{"formula": "GaPdMg", "sg": "I4mm, No. 107", "xc": "WC", "remark": "without LO-TO splitting", "top optical phonon [cm-1]": 296}
{"formula": "SnIn4Se8", "sg": "R3m, No. 160", "xc": "PET-OMAD-S (machine-learned potential)", "remark": "without LO-TO splitting", "top optical phonon [cm-1]": 214}
{"formula": "MgLaNi2P2", "sg": "P-3m1", "xc": "r²SCAN", "remark": "without LO-TO splitting", "top optical phonon [cm-1]": 312}
{"formula": "SnGe2SeTe2", "sg": "P-3m1, No. 164", "xc": "PET-MAD-S 1.6 (machine-learned potential)", "remark": "without LO-TO splitting", "top optical phonon [cm-1]": 154}
{"formula": "VTi4N4", "sg": "I4/m, No. 87", "xc": "GGA-PBEsol", "remark": "without LO-TO splitting", "top optical phonon [cm-1]": 675}
{"formula": "Sn4Ge2Se3Te3", "sg": "P2/m, No. 10", "xc": "PET-MAD-S 1.6 (machine-learned potential)", "remark": "without LO-TO splitting", "top optical phonon [cm-1]": 157}
{"formula": "SnAlAuSe4", "sg": "I-4, No. 82", "xc": "PET-MAD-S 1.6 (machine-learned potential)", "remark": "without LO-TO splitting", "top optical phonon [cm-1]": 358}
{"formula": "ordered Tl2Cd0.5Hg0.5S2", "sg": "P2/m, No. 10", "xc": "PET-OMAD-S (machine-learned potential)", "remark": "without LO-TO splitting", "top optical phonon [cm-1]": 359}
{"formula": "LaCaSe2", "sg": "P4/mmm, No. 123", "xc": "DFT-LDA", "remark": "without LO-TO splitting", "top optical phonon [cm-1]": 202}
{"formula": "ordered Cs0.5Rb0.5LaO2", "sg": "P-6m2, No. 187", "xc": "SevenNet-l3i5 (machine-learned potential)", "remark": "without LO-TO splitting", "top optical phonon [cm-1]": 395}
{"formula": "CdNiMg2", "sg": "Fm-3m, No. 225", "xc": "MACE-MPA-0 (machine-learned potential)", "remark": "without LO-TO splitting", "top optical phonon [cm-1]": 243}
{"formula": "IrMgCsCl6", "sg": "P312, No. 149", "xc": "PET-MAD-S 1.6 (machine-learned potential)", "remark": "without LO-TO splitting", "top optical phonon [cm-1]": 314}
{"formula": "HgTa8", "sg": "I4/mmm, No. 139", "xc": "PET-OMAD-S (machine-learned potential)", "remark": "without LO-TO splitting", "top optical phonon [cm-1]": 162}
{"formula": "Cd3Ni4Fe", "sg": "P4/mmm, No. 123", "xc": "MACE-MPA-0 (machine-learned potential)", "remark": "without LO-TO splitting", "top optical phonon [cm-1]": 210}
{"formula": "TaLu6O12", "sg": "R-3, No. 148", "xc": "MACE-MPA-0 (machine-learned potential)", "remark": "without LO-TO splitting", "top optical phonon [cm-1]": 730}
{"formula": "HgPbSe", "sg": "P3m1", "xc": "DFT-LDA", "remark": "without LO-TO splitting", "top optical phonon [cm-1]": 115}
{"formula": "Zr5W2", "sg": "R-3m", "xc": "GGA-PBEsol", "remark": "without LO-TO splitting", "top optical phonon [cm-1]": 199}
{"formula": "Au3Cu3Co2", "sg": "P2/m, No. 10", "xc": "EAM (force field)", "remark": "without LO-TO splitting", "top optical phonon [cm-1]": 234}
{"formula": "BaSr2CaTe4", "sg": "P2/m", "xc": "r²SCAN", "remark": "without LO-TO splitting", "top optical phonon [cm-1]": 166}
{"formula": "Cu2Nb", "sg": "P6/mmm, No. 191", "xc": "GGA-PBEsol", "remark": "without LO-TO splitting", "top optical phonon [cm-1]": 253}
{"formula": "Ba4Mg3Cu", "sg": "P4/mmm", "xc": "HSE", "remark": "without LO-TO splitting", "top optical phonon [cm-1]": 157}
{"formula": "C4Cl3CoO4Ge", "sg": "R3", "case": "at 1 GPa", "xc": "rVV10", "remark": "without LO-TO splitting", "top optical phonon [cm-1]": 2088}
{"formula": "CrNiAl2", "sg": "P4/mmm", "xc": "r²SCAN", "remark": "without LO-TO splitting", "top optical phonon [cm-1]": 339}
{"formula": "Be3Hg2SSe4", "sg": "R3m, No. 160", "xc": "PET-MAD-S 1.6 (machine-learned potential)", "remark": "without LO-TO splitting", "top optical phonon [cm-1]": 621}